Simulation summary

Formula  Space group  Case  Functional  Remark  Specific surface energy [J/m²]
cubic Ba2YOsO6 (110) surface  Fm-3m  8.8 Å slab  MACE-MPA-0 (machine-learned potential)  not the ground state  1.20
tetragonal Zr3Fe2Ir (110) surface  P4/mmm  9.0 Å slab  SOGGA  doubtful: it includes the strain energy of another functional's geometry  2.17
Au7Ag6  R-3m  (10-11) surface, 13.9 Å film  EAM (force field)  -  0.90
monoclinic Pd5Se4 (010) surface  P21/c  4.6 Å slab  GGA-PBEsol  -  0.86
trigonal TiVN (11-20) surface  P3m1  4.3 Å slab  r²SCAN  -  2.93
rhombohedral GaSb (11-20) surface  R-3m  8.7 Å slab  HSE12s  doubtful: it includes the strain energy of another functional's geometry  0.58
orthorhombic LaSO (110) surface  Cmce  10.7 Å slab  r2SCAN+D4  doubtful: it includes the strain energy of another functional's geometry  1.09
rhombohedral TaNbC2 (11-20) surface  R3m  7.7 Å slab  PET-OMAD-S (machine-learned potential)  -  3.27
monoclinic RhBi2 (001) surface  -  12.3 Å slab  mBEEF  doubtful: it includes the strain energy of another functional's geometry  0.72
orthorhombic Ti2VO6 (010) surface  Pnnm  9.9 Å slab  r²SCAN  -  0.98
orthorhombic Sr2Ga3 (001) surface  Cmcm  4.3 Å slab  GGA-PBEsol  -  0.80
KInTe2  I4/mcm  (100) surface, 12.8 Å film  PET-OMAD-S (machine-learned potential)  -  0.17